Simulation summary

Compound	Space group	System	Method	Remark	Result
ZrO2	Pca21	Ir on Zr's site, in the growth that favours it most, with chemical potentials relative to the elements of -0.66 eV for Ir and -8.99 eV for Zr	r2SCAN with HSE06 band edges	not checked against measurements	formation energy with Fermi level at valence band top (charge +3) -1.87 eV; formation energy with Fermi level at valence band top (charge +2) -1.32 eV; formation energy with Fermi level at valence band top (charge +1) -0.05 eV; formation energy with Fermi level at valence band top (charge 0) 1.87 eV; formation energy with Fermi level at valence band top (charge -1) 4.52 eV; formation energy with Fermi level at valence band top (charge -2) 8.63 eV
orthorhombic Sb2Se3	-	silicon replacing antimony (SiSb), Wyckoff position 4c, coordinated by 5 Se at an average distance of 2.84 Å, most favourable growth conditions, Δμ_Si = -0.54 eV and Δμ_Sb = 0 eV relative to the elemental phases	r2SCAN+rVV10 with HSE06 band edges	a lower state may be missing; not checked against measurements	formation energy with Fermi level at valence band top (charge +1) 0.20 eV; formation energy with Fermi level at valence band top (charge 0) 1.34 eV; formation energy with Fermi level in mid gap 0.90 eV
2H-WSe2	P6_3/mmc	platinum replacing tungsten (PtW), each chemical potential set to the energy per atom of the pure element	HSE06	not converged with the cell's size; a hybrid suits this metal reservoir poorly; not checked against measurements	formation energy with Fermi level at valence band top (charge +1) 3.38 eV
GaAl7N8	Cm	titanium interstitial (Ti(i)), chemically ordered alloy, growth conditions giving the lowest formation energy, Δμ(Ti) = -2.6 eV with respect to elemental Ti	r2SCAN with HSE06 band edges	a lower state may be missing; an unsure finite-size correction; not checked against measurements	formation energy with Fermi level at valence band top (charge +4) -0.59 eV; formation energy with Fermi level at valence band top (charge +3) 0.54 eV
Si	-	substitutional cadmium impurity (CdSi), under the most favourable growth conditions for the dopant, Δμ_Cd = 0 eV and Δμ_Si = 0 eV relative to the elemental phases	r2SCAN with HSE06 band edges	not checked against measurements	formation energy with Fermi level at valence band top (charge -1) 3.23 eV; formation energy with Fermi level at valence band top (charge -2) 4.30 eV
AlAs	-	magnesium replacing aluminum (MgAl), under the most favourable growth conditions for the dopant, Δμ_Mg = -1.28 eV and Δμ_Al = -1.19 eV relative to the elemental phases	r2SCAN with HSE06 band edges	not checked against measurements	formation energy with Fermi level at valence band top (charge 0) 1.22 eV; formation energy with Fermi level at valence band top (charge -1) 1.52 eV; formation energy with Fermi level in mid gap 0.48 eV
ferroelectric LiNbO3	R3c	interstitial Si, with the pure elements as reservoirs	HSE06	a lower state may be missing; not checked against measurements	formation energy with Fermi level at valence band top (charge +2) -6.95 eV
HfO2	Pca21	Ti on Hf's site, in the growth that favours it most, with chemical potentials relative to the elements of -2.02 eV for Ti and -3.37 eV for Hf	r2SCAN with HSE06 band edges	not checked against measurements	formation energy with Fermi level at valence band top (charge +2) -0.94 eV; formation energy with Fermi level at valence band top (charge 0) 0.56 eV; formation energy with Fermi level at valence band top (charge -1) 4.51 eV; formation energy with Fermi level at valence band top (charge -2) 9.48 eV; formation energy with Fermi level in mid gap 0.56 eV
rutile (TiO2)	-	arsenic replacing oxygen (AsO), under the most favourable growth conditions for the dopant, Δμ_As = 0 eV and Δμ_O = -3.71 eV relative to the elemental phases	r2SCAN with HSE06 band edges	not checked against measurements	formation energy with Fermi level at valence band top (charge +1) 1.17 eV; formation energy with Fermi level at valence band top (charge 0) 4.24 eV; formation energy with Fermi level at valence band top (charge -1) 6.71 eV
AlN	-	selenium replacing nitrogen (SeN), under the most favourable growth conditions for the dopant, Δμ_Se = -1.68 eV and Δμ_N = -3.26 eV relative to the elemental phases	r2SCAN with HSE06 band edges	not converged with the cell's size; not checked against measurements	formation energy with Fermi level at valence band top (charge +1) -0.45 eV; formation energy with Fermi level in mid gap 2.35 eV
B4C	Cm	arsenic interstitial (As(i)), at the chemical-potential limit giving the lowest formation energy, Δμ(As) = -0.51 eV (elemental reference)	r2SCAN with HSE06 band edges	a lower state may be missing; not checked against measurements	formation energy with Fermi level at valence band top (charge 0) 9.07 eV; formation energy with Fermi level at valence band top (charge -1) 10.91 eV; formation energy with Fermi level at valence band top (charge -2) 14.74 eV; formation energy with Fermi level at valence band top (charge -3) 17.89 eV
alpha-GeTe	-	potassium interstitial (K(i)), at the chemical-potential limit giving the lowest formation energy, Δμ(K) = -2.15 eV (elemental reference)	r2SCAN+rVV10 with HSE06 band edges	a lower state may be missing; the guest may have taken a host atom's site; not checked against measurements	formation energy with Fermi level at valence band top (charge +1) 2.60 eV
α-Ga2O3	-	bromine replacing oxygen (BrO), under the most favourable growth conditions for the dopant, Δμ_Br = -1.25 eV and Δμ_O = -3.34 eV relative to the elemental phases	r2SCAN with HSE06 band edges	not converged with the cell's size; not checked against measurements	formation energy with Fermi level at valence band top (charge +1) 0.86 eV; formation energy with Fermi level in mid gap 3.18 eV
wurtzite BeO	P6_3mc	hydrogen replacing oxygen (HO), under the most favourable growth conditions for the dopant, Δμ_H = -0.71 eV and Δμ_O = -5.95 eV relative to the elemental phases	r2SCAN with HSE06 band edges	not checked against measurements	formation energy with Fermi level at valence band top (charge +1) -3.32 eV; formation energy with Fermi level at valence band top (charge 0) 4.16 eV; formation energy with Fermi level at valence band top (charge -1) 11.12 eV; formation energy with Fermi level in mid gap 1.46 eV
B-Ta2O5	C2/c	interstitial Cr, in the growth that favours it most, with chemical potentials relative to the elements of 0 eV for Cr	r2SCAN with HSE06 band edges	a lower state may be missing; not checked against measurements	formation energy with Fermi level at valence band top (charge +3) -10.75 eV; formation energy with Fermi level at valence band top (charge +2) -6.77 eV; formation energy with Fermi level at valence band top (charge +1) -2.69 eV; formation energy with Fermi level at valence band top (charge 0) 1.56 eV; formation energy with Fermi level in mid gap -3.64 eV
bixbyite In2O3	-	fluorine replacing oxygen (FO), under the most favourable growth conditions for the dopant, Δμ_F = -3.83 eV and Δμ_O = -3.07 eV relative to the elemental phases	r2SCAN with HSE06 band edges + a hydrogenic model with r2SCAN's band mass	not checked against measurements	formation energy with Fermi level at valence band top (charge 0) -0.31 eV
cristobalite-like GeSe2	I-42d	vanadium (V, which isn't a vacancy) on Ge's site, in the growth that favours it most, with chemical potentials relative to the elements of -2.57 eV for V and -0.89 eV for Ge	r2SCAN+rVV10 with HSE06 band edges	not checked against measurements	formation energy with Fermi level at valence band top (charge +1) 0.43 eV; formation energy with Fermi level at valence band top (charge 0) 0.85 eV; formation energy with Fermi level at valence band top (charge -1) 2.19 eV; formation energy with Fermi level at valence band top (charge -2) 4.53 eV; formation energy with Fermi level at valence band top (charge -3) 6.67 eV; formation energy with Fermi level in mid gap 0.85 eV
ZnO	-	niobium replacing zinc (NbZn), at chemical potentials of 0 eV (Nb) and 0 eV (Zn) with respect to the elemental reference phases	r2SCAN with HSE06 band edges	an unsure finite-size correction; not checked against measurements	formation energy with Fermi level at valence band top (charge +3) -7.19 eV; formation energy with Fermi level in mid gap -3.38 eV
MgAl2O4 spinel	-	arsenic replacing oxygen (AsO), under the most favourable growth conditions for the dopant, Δμ_As = -0.06 eV and Δμ_O = -4.78 eV relative to the elemental phases	r2SCAN with HSE06 band edges	an unsure finite-size correction; not checked against measurements	formation energy with Fermi level at valence band top (charge +3) -3.04 eV
alpha-quartz SiO2	P3_221	chromium interstitial (Cr(i)), each chemical potential set to the energy per atom of the pure element	HSE06	a lower state may be missing; a hybrid suits this metal reservoir poorly; not checked against measurements	formation energy with Fermi level at valence band top (charge -1) 11.31 eV; formation energy with Fermi level at valence band top (charge -2) 18.61 eV
4H-SiC	P63mc	N on C's site, on the 2b site with 4 Si neighbours at a mean 1.88 Å, in the growth that favours it most, with chemical potentials relative to the elements of -2.23 eV for N and -0.59 eV for C	r2SCAN with HSE06 band edges + a hydrogenic model with r2SCAN's band mass	not checked against measurements	formation energy with Fermi level at valence band top (charge 0) 1.89 eV
β-Si3N4	-	zinc interstitial (Zn(i)), at the chemical-potential limit giving the lowest formation energy, Δμ(Zn) = 0 eV (elemental reference)	r2SCAN with HSE06 band edges	a lower state may be missing; not checked against measurements	formation energy with Fermi level at valence band top (charge +2) -1.30 eV; formation energy with Fermi level at valence band top (charge +1) 1.16 eV; formation energy with Fermi level at valence band top (charge 0) 4.20 eV; formation energy with Fermi level at valence band top (charge -1) 9.77 eV; formation energy with Fermi level at valence band top (charge -2) 14.68 eV; formation energy with Fermi level at valence band top (charge -3) 20.58 eV
fluorite CeO2	-	hydrogen replacing oxygen (HO), under the most favourable growth conditions for the dopant, Δμ_H = -0.71 eV and Δμ_O = -3.28 eV relative to the elemental phases	r2SCAN with HSE06 band edges	not checked against measurements	formation energy with Fermi level at valence band top (charge +3) -6.68 eV; formation energy with Fermi level at valence band top (charge +1) -1.94 eV; formation energy with Fermi level in mid gap -1.24 eV
In3AlAs4	P-43m	lanthanum replacing indium (LaIn), alloy with ordered site occupancies, growth conditions best suited to forming the defect, μ_La − μ_La(elemental) = -3.56 eV, μ_In − μ_In(elemental) = -0.63 eV	r2SCAN+rVV10 with HSE06 band edges	the defect may not keep this charge in a larger cell; not checked against measurements	formation energy with Fermi level at valence band top (charge +2) 2.98 eV; formation energy with Fermi level at valence band top (charge +1) 2.42 eV
wurtzite CdS	P6_3mc	zinc replacing cadmium (ZnCd), under the most favourable growth conditions for the dopant, Δμ_Zn = -0.38 eV and Δμ_Cd = 0 eV relative to the elemental phases	r2SCAN+rVV10 with HSE06 band edges	not checked against measurements	formation energy with Fermi level at valence band top (charge +2) 0.73 eV; formation energy with Fermi level at valence band top (charge 0) 0.11 eV; formation energy with Fermi level in mid gap 0.11 eV
zinc-blende ZnS	-	arsenic replacing sulfur (AsS), under the most favourable growth conditions for the dopant, Δμ_As = -0.22 eV and Δμ_S = -1.75 eV relative to the elemental phases	r2SCAN with HSE06 band edges	an unsure finite-size correction; not checked against measurements	formation energy with Fermi level at valence band top (charge +3) 1.32 eV
rutile SnO2	P4_2/mnm	phosphorus replacing oxygen (PO), under the most favourable growth conditions for the dopant, Δμ_P = -1.71 eV and Δμ_O = -2.81 eV relative to the elemental phases	r2SCAN with HSE06 band edges	an unsure finite-size correction; not checked against measurements	formation energy with Fermi level at valence band top (charge +5) -6.08 eV; formation energy with Fermi level at valence band top (charge +3) -2.01 eV
wurtzite CdSe	-	aluminum interstitial (Al(i)), at the chemical-potential limit giving the lowest formation energy, Δμ(Al) = -0.44 eV (elemental reference)	r2SCAN+rVV10 with HSE06 band edges	a lower state may be missing; the guest may have taken a host atom's site; not checked against measurements	formation energy with Fermi level at valence band top (charge +1) 0.63 eV
diamond (C)	-	substitutional palladium impurity (PdC), under the most favourable growth conditions for the dopant, Δμ_Pd = 0 eV and Δμ_C = 0.12 eV relative to the elemental phases	r2SCAN with HSE06 band edges	not converged with the cell's size; an unsure finite-size correction; not checked against measurements	formation energy with Fermi level at valence band top (charge +2) 8.61 eV
GaSb	-	oxygen replacing antimony (OSb), under the most favourable growth conditions for the dopant, Δμ_O = -3.56 eV and Δμ_Sb = -0.38 eV relative to the elemental phases	r2SCAN+rVV10 with HSE06 band edges	an unsure finite-size correction; not checked against measurements	formation energy with Fermi level at valence band top (charge -1) 3.17 eV; formation energy with Fermi level at valence band top (charge -2) 4.32 eV; formation energy with Fermi level at valence band top (charge -3) 5.11 eV
InAl7N8	Cm	interstitial W, an ordered alloy, with the pure elements as reservoirs	HSE06	a lower state may be missing; an unsure finite-size correction; a hybrid suits this metal reservoir poorly; not checked against measurements	formation energy with Fermi level at valence band top (charge +6) 0.30 eV
1T-HfS2	-	lanthanum replacing hafnium (LaHf), at chemical potentials of 0 eV (La) and 0 eV (Hf) with respect to the elemental reference phases	r2SCAN+rVV10 with HSE06 band edges	not converged with the cell's size; not checked against measurements	formation energy with Fermi level at valence band top (charge +3) 0.98 eV